crystal, symmetry, case, theory, remark, surface energy [J/m2]
TbNbO4, P2/c, (010) surface, DFT-r2SCAN, -, 0.8
CuI, "C2/m, no. 12", (40-1) surface, r2SCAN+rVV10, -, 0.1
GaInSrAs2, "P6_3mc, no. 186", (10-10) surface, DFT-r2SCAN, -, 0.6
PdTi4B6, "P-6m2, no. 187", (0001) surface, DFT-r2SCAN, -, 1.8
IrKO2, "R-3m, no. 166", (01-12) surface, DFT-r2SCAN, -, 1.3
LaSnF, P4/nmm, (100) surface, DFT-r2SCAN, -, 0.5
VMgO2, "P4/mmm, no. 123", (111) surface, r2SCAN+U, may be polar, 1.5
LuBO3, "P6_3/m, no. 176", (10-11) surface, DFT-r2SCAN, -, 1.3
SnSr2O4, "P-62m, no. 189", (22-41) surface, DFT-r2SCAN, may be polar, 1.2
SnZnNaAs, "P2_12_12_1, no. 19", (130) surface, DFT-r2SCAN, -, 0.5
IrSr2O4, "P-62m, no. 189", (2-1-11) surface, DFT-r2SCAN, -, 1.1
SnGaDy, "Cmcm, no. 63", (130) surface, DFT-r2SCAN, -, 0.7